First-principles data

Formula; Symmetry; System; Theory; Remark; Result
trigonal Sr2NdFe3O9; P-3c1; -; r2SCAN+U; -; "O2 release energy 1.21 eV per molecule; relative mass loss Δm/m_0 for the first O2 release step 1.9 %"
monoclinic Tl2RaBaO5; Cc; -; r²SCAN; -; "O2 release energy 2.82 eV per molecule; relative mass loss Δm/m_0 for the first O2 release step 1.9 %"
monoclinic Cs2RbCrO4; P21; species: O2, start: crystal; r²SCAN; the crystal is unstable; O2 release energy 7.25 eV per molecule
double perovskite LiBa2ReO6; Fm-3m; -; r²SCAN; -; "O2 release energy 6.80 eV per molecule; relative mass loss Δm/m_0 for the first O2 release step 9.9 %"
tetragonal Ra2AgO3; P42/mmc; -; r²SCAN; the crystal is unstable; O2 release energy 2.16 eV per molecule
orthorhombic KAgO2; Cmcm; -; r²SCAN; the crystal is unstable; O2 release energy 0.90 eV per molecule
monoclinic VO2; P21/c; species: O2, start: crystal; r²SCAN; the crystal is unstable; O2 release energy 3.21 eV per molecule
orthorhombic KPb2AcO6; Pmn21; -; r²SCAN; the crystal is unstable; O2 release energy -0.14 eV per molecule
orthorhombic K5TlO4; Pmmn; -; r²SCAN; the crystal is unstable; O2 release energy 3.91 eV per molecule
tetragonal K3FeO4; I-42m; -; r²SCAN; the crystal is unstable; O2 release energy 0.93 eV per molecule
tetragonal CsTl2LaO5; P4/mmm; -; r²SCAN; the crystal is unstable; O2 release energy 1.87 eV per molecule
LiNiO2; P21/c; species: O2, start: crystal; r²SCAN; -; "O2 release energy 3.26 eV per molecule; relative mass loss Δm/m_0 for the first O2 release step 4.1 %"